1. an O vacancy with 2 N in place of 2 O beside it near the interface of amorphous SiO2 on amorphous InGaZnO4 (model 2), 1.3 Å into the amorphous InGaZnO4 from interface 2: TASK (remark: one site in one model; shallow levels aren't counted; the defect moves or rebonds away from this site; includes a wider rearrangement of the stack; a more oxidized form may be more stable) stable charge with the Fermi level at the VBM of amorphous InGaZnO4 6 e
2. interstitial O near the interface of amorphous HfO2 on amorphous InGaZnO4, 4.5 Å into the amorphous InGaZnO4 from interface 2, bonded to 2 O at charge +2, bonded to 1 In + 2 Zn at charge -2: HISS (remark: one site in one model; shallow levels aren't counted; the defect moves or rebonds away from this site; its depth differs with its charge) stable charge with the Fermi level at the VBM of amorphous InGaZnO4 2 e, stable charge with the Fermi level at the CBM of amorphous InGaZnO4 -2 e
3. near-interfacial V_Al defect with one H atom added, a-Al2O3 on a-InGaZnO4, 1.8 Å from interface 1 on the amorphous Al2O3 side: DFT (r2SCAN) (remark: one site in one model; shallow levels aren't counted; the passivant doesn't stay bonded at the defect; its depth differs with its charge) stable charge with the Fermi level at the VBM of amorphous InGaZnO4 0.00 e, stable charge with the Fermi level at the CBM of amorphous InGaZnO4 -2 e